First-principles data

When LaPd4ZnAl2 [#166] is calculated with HSE06, the density of electronic states g(E) within roughly 0.4 eV on either side of the Fermi level is 0.367 states/eV per atom.
We ran vdW-DF3-opt1 on a S_Se center (next to 3 Mg and 3 Pb) in MgPbSe2 [#12] (1 in 16) (remark: doubtful: it includes the strain energy of another functional's geometry) and found that its energy of substitution is -0.37 eV.
We ran v2-sregTM on a C_Al center in CuAl2O4 [#141] (1 in 8) (remark: doubtful: the run may have ended in a false, metastable or unconverged electronic or spin state) and found that its density of electronic states g(E) within roughly 0.4 eV on either side of the Fermi level is 0.260 states/eV per atom, its spin polarization near EF is -53.32 %, its total spin magnetic moment of the cell is 2.321 Bohr magnetons and its largest atomic spin magnetic moment is 0.618 Bohr magnetons.
When the (110) surface of Ru4Ir4Ni [#139] (11.3 Å film) is calculated with r2SCAN+rVV10, the surface energy is 3.88 J m-2.
We ran r²SCAN on a Cu_Zn center in MgCdZn2Te4 [#38] (1 in 8) and found that its energy of substitution is 1.49 eV.
We ran mTASK on W substituting for Ta (site 3 of 3) in ZrTa5Al2C4 [P-3m1] (1 in 20) and found that its density of electronic states g(E) within roughly 0.4 eV on either side of the Fermi level is 0.220 states/eV per atom.
We ran HISS on the (10-11) surface of Cu2Sb3 [#167] (14.0 Å film) (remark: doubtful: it includes the strain energy of another functional's geometry) and found that its surface energy is 0.47 J m-2.
When a neutral V_Mo center (site 5 of 8) in WMo9Ge4Si2 [#1] (32-atom cell, from the pure elements) is calculated with MS-B86bl (remark: doubtful: it includes the strain energy of another functional's geometry), the formation energy is 1.65 eV.
When Fe6Co3Pt4Ni3 [#65] is calculated with r2SCAN+rVV10, the density of electronic states g(E) within roughly 0.4 eV on either side of the Fermi level is 0.588 states/eV per atom, the spin polarization near EF is -59.02 % and the largest atomic spin magnetic moment is 3.219 Bohr magnetons.
We ran r²SCAN on the (100) surface of Y2IrSi2 [#127] (12.9 Å film) and found that its vacuum work function is 3.35 eV.
When Al3P2Sb [#44] is calculated with r²SCAN, the mean atomic volume is 23.2 A^3/atom.
We ran LDA on a Co_Ag center in NaAgO [#67] (1 in 8) (remark: doubtful: it includes the strain energy of another functional's geometry) and found that its energy of substitution is 0.44 eV.
When the (110) surface of CaLa5 [#123] (10.3 Å film) is calculated with PBEsol, the vacuum work function is 2.88 eV.
When the (001) surface of Tl2ZnF4 [#139] (13.8 Å film) is calculated with HISS, the IP is 7.17 eV.
When V2Pd5 [#15] is calculated with PBEsol, the bulk modulus K is 208 GPa.
When Sc4In2AlN7 [#8] is calculated with AM05, the computed largest Eg near the Fermi energy is 1.131 eV and the computed energy separation between the highest filled and lowest empty states is 1.131 eV.
When the (11-20) surface of RaSnF6 [R-3] (7.6 Å film) is calculated with HSE06, the IP is 10.92 eV.
We ran PBEsol+U on Hf4Fe2PdPtSb4 [I-4] and found that its mean atomic volume is 19.2 A^3/atom.
When a Se_O center (site 2 of 3) in Ba2Sc2O5 [#55] (1 in 20) is calculated with optB86b-vdW (remark: doubtful: it includes the strain energy of another functional's geometry), the energy of substitution is 4.47 eV.
When the (001) surface of Zr2Ni7 [#12] (6.0 Å film) is calculated with EAM (force field), the surface energy is 2.03 J m-2.
When the (010) surface of MgZr3Pt2PdIn2 [#38] (19.6 Å film) is calculated with r²SCAN, the vacuum work function is 4.08 eV.
When the (100) surface of VPt2Pd6 [#69] (5.8 Å film) is calculated with r2SCAN+SOC, the density of electronic states g(E) within roughly 0.2 eV on either side of the Fermi level is 0.960 states/eV per atom.
We ran PBEsol on Sc2CuAuGa2 [#26] and found that its density of electronic states g(E) within roughly 0.4 eV on either side of the Fermi level is 0.556 states/eV per atom and its formation energy referenced to the Pnma phases of ScCuGa and ScAuGa is 1.872 meV/atom.
When the (110) surface of K2Li2SnTe4 [#42] (13.0 Å film) is calculated with HSE06, the IP is 5.90 eV.